ωB97M-V//ωB97X-D3(BJ) predicts that gaseous Ir(OMe)3⁻ (anion of: trimethoxoiridium) has a ground-state spin multiplicity of 2.

DFT-HSE06 predicts that a Cr-for-Al substitution (CrAl) in α-Al₂O₃ (space group R3̄c) (in its lowest form at each charge) (remark: the supercell may bias an open shell's anisotropy; not checked against measurements) has a lowest principal value of the elastic dipole (positive if it expands the crystal) (charge -1, Fermi level at the valence band top) of 5.4 eV, a middle principal value of the elastic dipole (positive if it expands the crystal) (charge -1, Fermi level at the valence band top) of 14.1 eV and a highest principal value of the elastic dipole (positive if it expands the crystal) (charge -1, Fermi level at the valence band top) of 18.6 eV.

r²SCAN + T-matrix and Boltzmann transport predicts that a Ge-for-Sb substitution (GeSb) in GaSb-I (charge -1, no free-carrier scattering) (remark: this method missed its lab check on dopants that give free carriers; the defect's scattering is probably a little low) has a threshold defect concentration (lowering the lattice thermal conductivity at 300 K by 10%) of 6.6e+19 cm⁻³ and a threshold defect concentration (lowering the lattice thermal conductivity at 300 K by 50%) of 9.1e+20 cm⁻³.

r²SCAN+rVV10 predicts that the reaction PH3(g) → PH2* + H* (dissociative adsorption; PH2 goes to the Si atom and H to the P atom) at the two atoms of one dimer (bare Si and bare P) on clean Si(001) 2×1 (2.36 nm² cell) has a P-Si distance at the transition state (a bond that the reaction forms) of 2.29 Å, a H-P distance at the transition state (a bond that the reaction forms) of 1.91 Å, a P-H distance at the transition state (a bond that the reaction breaks) of 1.60 Å and a lower bound on the transition state's imaginary frequency of 967 cm-1.